Calculated properties

1. beta-TiCl3: r2SCAN+U+rVV10 quadrupole coupling size (Cl) 13.8 MHz, highest NQR line (Cl) 6.96 MHz
2. Mg2GaCrN4 in No. 31: r²SCAN quadrupole coupling size (Ga) 7.87 MHz, highest NQR line (Ga) 3.94 MHz, field gradient Vzz (Cr) -5.70 ×10²¹ V/m², field gradient's asymmetry (Cr) 0.05, quadrupole coupling size (Cr) 20.7 MHz, highest NQR line (Cr) 10.3 MHz
3. NaBaLaH6 in No. 143: r²SCAN quadrupole coupling size (Ba) 0.343 MHz, highest NQR line (Ba) 0.172 MHz, field gradient Vzz (La) -8.09 ×10²¹ V/m², field gradient's asymmetry (La) 0.00, quadrupole coupling size (La) 40.3 MHz, highest NQR line (La) 8.64 MHz
4. Ba2Zn4In3Ga in No. 115: r²SCAN quadrupole coupling size (Ga) 20.0 MHz, highest NQR line (Ga) 9.99 MHz
5. ZrNb2Ru in No. 71: r²SCAN quadrupole coupling size (Nb) 25.5 MHz, highest NQR line (Nb) 4.24 MHz, field gradient Vzz (Ru) -4.87 ×10²¹ V/m², field gradient's asymmetry (Ru) 0.73, quadrupole coupling size (Ru) 54.1 MHz, highest NQR line (Ru) 15.0 MHz
6. ZrCuAl in No. 189: r²SCAN quadrupole coupling size (Al) 3.32 MHz, highest NQR line (Al) 0.973 MHz
7. Ce2CoRu3 in No. 166: r²SCAN quadrupole coupling size (Ru) 122 MHz, highest NQR line (Ru) 33.6 MHz
8. PaCoGeH in No. 187: r²SCAN quadrupole coupling size (Ge) 12.0 MHz, highest NQR line (Ge) 1.99 MHz, field gradient Vzz (H) 0.16 ×10²¹ V/m², field gradient's asymmetry (H) 0.05, quadrupole coupling size (H) 0.011 MHz, highest NQR line (H) 0.009 MHz